Within DFT-HSE06, Pb2HfTiO6 (Imm2) (at 4 GPa) is found to have a volume of 13.7 Å³/atom.